Computed values

Calculations on defect chalcopyrite HgGa2S4 [I-4] with DD-r2SCANH with spin-orbit coupling yield a calculated band gap of 3.01 eV. Measurements on it find a band gap of 2.84 eV (single crystal, photoelectric measurements). With r2SCAN, we obtain for FeWN₂(101̄3) [#194] (remark: perhaps lowered by a distortion) a surface energy σ of 2.12 J/m². Calculations on SmScSeS₂ [#33] with r2SCAN yield a mean atomic volume of 22.8 Å³/atom. With r2SCAN+U, we obtain for clinopyroxene CaCoSi₂O₆ a ρ of 3.75 g/cm³ and an E_hull (compound itself excluded from the hull) of -9 meV/atom.